DFT results

We ran vdW-DF3-opt2 on Zr₆MnCu in Cmmm and found that its V/N is 19.4 Å^3/atom.